According to SCAN, T′-La2PdO4 [I4/mmm] (remark: doubtful) has a density of states within about 0.2 eV of the Fermi level of 0.229 states/eV per atom. At the PET-MAD-S 1.6 (machine-learned potential) level, LaY [R-3m] (at 4 GPa) shows an enthalpy relative to the P-6m2 structure of 19.19 meV/atom. According to GFN1-xTB (tight binding), AlB3N2P2 [P3m1] has a lowest optical phonon at the zone centre (negative if imaginary) of -41.42 cm⁻¹. At the DFT-PBEsol level, ordered Na2MgSe0.5S1.5 [Fmm2] shows a volume of 25.3 Å³ per atom. According to DFT-PBEsol, LiAuSe [P6_3/mmc] has a calculated band gap of 0.00 eV. At the DFT (r2SCAN) level, VMoGeSi3 [Amm2] shows a volume of 13.4 Å³ per atom. At the DFT-PBE level, ordered Ga0.75Al0.25P0.125As0.875 [P3m1] shows a hole mass (harmonic mean over directions) of 0.153 m_e. According to PBE+U, CsFeGeO4 [P6_3] has a largest spin moment on one atom of 4.230 μB. According to DFT-PBEsol, CrTiCN [P4/mmm] (remark: not the ground state) has a density of states within about 0.2 eV of the Fermi level of 0.626 states/eV per atom, a mean Fermi velocity of 3.389 10⁵ m/s, a spin polarisation near the Fermi level of 46.09 % and a largest spin moment on one atom of 1.605 μB. According to PET-OMat-S (machine-learned potential), ZnSiN2 [R3m] has a bulk modulus of 161 GPa. At the SevenNet-l3i5 (machine-learned potential) level, ordered K2Zn0.5Hg0.5Cl4 [Pm] shows a formation energy of -1.56 eV per atom. At the DFT-PBEsol level, ordered Sc0.5Al0.5N [C2/m] (+0.8% (010) biaxial strain) shows an energy relative to the unstrained cell of 2.006 meV/atom and a mean in-plane stress, positive in tension of 4.064 GPa. According to DFT (r2SCAN), Ca4AsBiO [I4mm] has a lowest optical phonon at the zone centre (negative if imaginary) of 76.29 cm⁻¹. At the DFT (r2SCAN) level, 3C-SiC [F-43m] shows an energy relative to the P63mc structure of 0.13 meV/atom. According to hybrid DFT (HSE06), ordered MgGe0.5Si0.5O3 [R3] has a calculated smallest direct gap of 6.627 eV. At the DFT (LDA) level, Sn2SSe [R-3m] (on the lattice of Pb2SSe) shows a shear modulus (Hill average) of 32.50 GPa, a Young's modulus (Hill average) of 79.79 GPa, an elastic constant C11 of 89.80 GPa, an elastic constant C12 of 22.98 GPa, an elastic constant C13 of 33.96 GPa and an elastic constant C33 of 77.63 GPa. At the DFT-PBE level, CuSnTeSe [R3m] shows a volume of 23.6 Å³ per atom. At the r2SCANh level, Sc2AlN3 [Immm] (+3% biaxial strain in the (001) plane, other dimensions held) shows a calculated smallest direct gap of 2.848 eV. At the DFT-PBE level, LuMn2BSi [Cmcm] shows a largest spin moment on one atom of 1.090 μB. At the DFT (LDA) level, Ru2Co3Al5 [P-6m2] shows a density of states within about 0.2 eV of the Fermi level of 0.889 states/eV per atom, a spin polarisation near the Fermi level of -6.89 % and a largest spin moment on one atom of 0.791 μB. At the DFT (LDA) level, CoSnS3 [R3c] (AFM, alternating (0001) planes) (remark: doubtful: it includes the strain energy of another functional's geometry) shows an energy relative to the ferromagnetic start of -47.12 meV per Co atom. At the DFT-PBEsol level, ordered Ga0.5Al0.5N [P3m1] (+1.5% (10-10) biaxial strain) shows a lattice constant c of 15.50 Å, a density of 4.646 g/cm³, a mean distance to the nearest neighbour of 1.923 Å, a shortest distance from N to its first shell of neighbours of 1.911 Å, a longest distance from N to its first shell of neighbours of 1.983 Å and a strain normal to the (10-10) plane of -0.928 %. According to DFT-PBE, Ti8C5 [R-3m] (+1.5% biaxial strain in the (0001) plane) has a density of states within about 0.4 eV of the Fermi level of 0.498 states/eV per atom. According to MACE-MPA-0 (machine-learned potential), Mg2LiSc3In2 [P-4m2] (remark: without LO-TO splitting) has a highest zone-center phonon frequency of 287 cm⁻¹.